DFT results

BaPtZn3 (Cmc21), (110) surface, 8.1 Å film / PBEsol / WF 2.58 eV
Nb-V-Ga compound NbV2Ga2 (C2/m), (001) face, t_film = 9.7 Å / HSE03 (remark: doubtful) / WF 2.89 eV
PtAg5 (P4/mmm), (110) surface, 6.0 Å film / r²SCAN / WF 4.48 eV
PdAl4Si (palladium aluminum silicide) (I41/amd), (110) face, t_film = 4.2 Å / HSE06 / WF 4.51 eV
Pt2NiAl4 (R-3m), (10-10) surface, 6.0 Å film / HISS / WF 4.23 eV
δ-Ni2Al3(11-20) surface, t_film = 6.0 Å / r²SCAN+rVV10 / WF 4.82 eV
Co-Pt-Ni compound Co4Pt3Ni (Immm), (010) face, t_film = 3.7 Å / HISS / WF 4.74 eV
Mg2Y3Sc, (101) film, about 14 Å thick ({301} on the underlying tetragonal axes) / r²SCAN / WF 3.29 eV
Mn2CoZn (P4mm), (110) surface, 6.0 Å film / HSE06 (remark: doubtful) / WF 4.62 eV
YAuSi (yttrium gold silicide) (P-6m2), (11-20) face, t_film = 8.5 Å / PBEsol / WF 3.99 eV
Ta2Pd (Fmmm), (010) surface, 12.8 Å film / MS0 / WF 4.27 eV
NbTa2AsP2(010) surface (Amm2), t_film = 14.9 Å / HSE06 / WF 4.24 eV
PuOCl (P4/nmm), (100) surface, 9.8 Å film / r²SCAN (remark: doubtful) / WF 2.95 eV
Sc2N (scandium nitride) (R-3m), (11-20) face, t_film = 9.6 Å / r²SCAN / WF 3.19 eV
InSbSe2(11-20) surface (R-3m), t_film = 14.6 Å / TASK (remark: doubtful) / WF 3.74 eV
V-Mo-Rh compound V3Mo2Rh (P4/mmm), (101) face, t_film = 8.6 Å / LDA / WF 3.47 eV
CaRh2B2 (calcium rhodium boride) (Fddd), (010) face, t_film = 6.9 Å / r²SCAN / WF 4.14 eV
Ba-Au-Sn compound BaAuSn (Imm2), (100) face, t_film = 9.9 Å / r²SCAN+SOC / WF 3.00 eV
Mg-Y compound Mg5Y, (101) thin film, ~13 Å slab cut parallel to {301} of the tetragonal parent structure, with Ca occupying the outermost Mg sites / HSE06 / WF 2.94 eV
Fe3As (P63/mmc), (0001) surface, 10.5 Å film / HSE06 / WF 4.39 eV
HfTe2Cl2(110) surface (C2/m), t_film = 10.7 Å / MS-PBEl / WF 5.03 eV
FeNb2S6 (iron niobium sulfide), neutral point defect V_S (site 2 of 3) in a sheet, 27-atom supercell / PBEsol / WF 5.59 eV
Cu3Zn (P63/mmc), (10-10) surface, 8.8 Å film / AM05 / WF 4.32 eV
HfRhSi (hafnium rhodium silicide) (Pnma), (001) face, t_film = 11.1 Å / r²SCAN+SOC / WF 3.77 eV